compound & symmetry & theory & net magnetic moment μ [μB per atom] \\
\hline
Tl$_{2}$YNpSe$_{4}$ & P2/m & r²SCAN+rVV10 & 0.0 \\